We ran DFT-LDA on HfTiZr2S8 (C2) (remark: doubtful: it includes the strain energy of another functional's geometry) and found that its enthalpy of mixing ΔH_mix from the C2/c end members HfZrS4 and TiZrS4 is 4.565 meV/atom.